Computed values

| crystal | space group | functional | result |
|---|---|---|---|
| La₂CuIn₈ | No. 123 | r²SCAN | elastic constant (C11) 95.3 GPa; elastic constant (C12) 34.4 GPa; elastic constant (C13) 39.8 GPa; elastic constant (C33) 99.0 GPa; elastic constant (C44) 20.6 GPa; elastic constant (C66) 35.1 GPa |
| La₅AlSe₄ | No. 87 | r2SCAN+rVV10 | reflectance (450 nm) 25 %; reflectance (550 nm) 33 %; reflectance (633 nm) 36 %; reflectance (650 nm) 37 % |
| TaVSi | No. 129 | r²SCAN | states at Fermi level with spin-orbit coupling 0.50 per eV per atom; cohesive energy with spin-orbit coupling 6.23 eV/atom |
| La8BiSb5 | I-4 | r2SCAN+rVV10 | volume 32.6 Å³ per atom |
| HfZr₂TaN₄ | No. 10 | r²SCAN | quadrupole coupling size (Ta) 172 MHz; highest NQR line (Ta) 36.1 MHz |
| La11Ni4Al9 | Cmmm | r²SCAN | electrons per atom (filled shells, Al 3p) 2.0; band centre from the Fermi level (filled shells, Al 3p) -1.66 eV |
| Rb₃TlF₆ | No. 139 | r²SCAN | electrons per atom (filled shells, F 2p) 5.7; band centre from the valence band top (filled shells, F 2p) -1.68 eV |
| Mg₃Cr₂O₈ | No. 20 | r2SCAN+U | electron mass (along c) 9.4 m_e; electron mass (along a) 19 m_e; electron mass (along b) 42 m_e |
| Ti₂F₁₃ | No. 2 | HSE06 | sizes of the largest moments within atomic spheres (F) 0.25 μB |
| Ba₂Cu₇Al₁₂ | No. 174 | r²SCAN | permittivity at 633 nm (ε1) -7.6; permittivity at 633 nm (ε2) 28 |
| TlScSnTe₃ | No. 11 | r2SCAN+rVV10 | energy above hull 31 meV/atom; cohesive energy 3.71 eV/atom; density 6.43 g/cm³; formation energy with spin-orbit coupling -0.754 eV/atom |
| Na₇NbP₄ | No. 31 | r²SCAN | mean electron mass 1.40 electron masses |